Computed values

Q: What does HSE06 ΔSCF on r²SCAN+rVV10 geometries give for a surface Ge atom (bonded to H and 3 Si; 0.4 Å below the adsorbate-free surface's top heavy atom) beside reacted H2S (split into SH (on Si) and H (on Ge)) on bare Si0.5Ge0.5(100), with buckled dimers (p(2×2)) (coverage 0.82 per nm²) (remark: its lab check passed, but had no case like this; one random arrangement of the alloy; a 3p hole stands in for the 3d one; other products may be lower)?
A: The germanium 3d5/2 ionisation energy referred to the adsorbate-free surface's vacuum level after calibration against a single measured line is 34.17 eV and the binding energy offset of the germanium 3d5/2 photoemission peak from the substrate's own peak is 0.23 eV.

Task: estimate the r²SCAN ΔSCF on r²SCAN+rVV10 geometries result for a surface Ge atom (bonded to 3 Ge, and to Br of the adsorbate; 0.5 Å below the adsorbate-free surface's top heavy atom) beside reacted HBr (split into Br (on Ge) and H (on Ge)) on bare Ge(100) slab with p(2×2) dimer buckling (coverage = 0.78/nm2) (remark: its lab check passed, but had no case like this; a 3p hole stands in for the 3d one; other products may be lower).
Answer: germanium 3d5/2 ionisation energy referred to the adsorbate-free surface's vacuum level after calibration against a single measured line 34.17 eV, binding energy offset of the germanium 3d5/2 photoemission peak from the substrate's own peak 0.37 eV, ΔBE_initial(Ge 3d5/2) vs. substrate peak 0.23 eV and final-state component of the Ge 3d5/2 CLS (referenced to the substrate line) 0.14 eV